Calculated properties

crystal  symmetry  method  result
LiYbAlF6 (lithium ytterbium aluminum fluoride)  P-31c  r²SCAN  shortest Al–F distance 1.81 Å; shortest Li–F distance 2.00 Å; shortest Yb–F distance 2.33 Å
8H-CdI2  P3m1  r²SCAN+rVV10  shortest Cd–I distance 2.99 Å
Ge3Sb4O12  I-43d  r²SCAN  shortest Ge–O distance 1.75 Å; shortest Sb–O distance 2.01 Å
Ba2NiO4 (barium nickel oxide)  I4/mmm  r²SCAN  shortest Ni–O distance 1.89 Å; shortest Ba–O distance 2.70 Å
Ba3Si2As4  C2/c  r²SCAN+rVV10  shortest Si–As distance 2.35 Å; shortest Ba–As distance 3.25 Å
Sr2MgOsO6 (strontium magnesium osmium oxide)  I4/m  r²SCAN  shortest Os–O distance 1.91 Å; shortest Mg–O distance 2.04 Å; shortest Sr–O distance 2.63 Å
In8IrO8 (indium iridium oxide)  Fm-3m  r²SCAN  shortest In–O distance 2.07 Å; shortest In–Ir distance 2.62 Å
ScTaN2 (scandium tantalum nitride)  P63/mmc  r²SCAN  shortest Sc–N distance 2.20 Å; shortest Ta–N distance 2.21 Å
Sc3Te (scandium telluride)  Cmcm  r²SCAN  shortest Sc–Te distance 2.91 Å
Ge2MoF8  P-1  r²SCAN+U+rVV10  shortest Ge–F distance 1.84 Å; shortest Mo–F distance 1.91 Å
Ba-Pd-Al compound BaPdAl  P4/nmm  r²SCAN+rVV10  shortest Pd–Al distance 2.54 Å; shortest Ba–Pd distance 3.37 Å
Y-Ni-In compound YNi4In  F-43m  r²SCAN  minimum Ni–Ni interatomic distance 2.45 Å; shortest Ni–In distance 2.89 Å; shortest Y–Ni distance 2.90 Å